First-principles data

According to HSE06, KSbO3 (space group Fd-3m) has a calculated band gap of 3.25 eV. According to r²SCANh, NaAlS2 (space group I-4m2) has a calculated band gap of 3.73 eV. At the HSE06 level, Tl2Pt3SeS3 (space group Pm) shows a calculated band gap of 0.65 eV. According to HSE06, TaSiI4Cl4 (space group Pm) has a calculated band gap of 2.27 eV.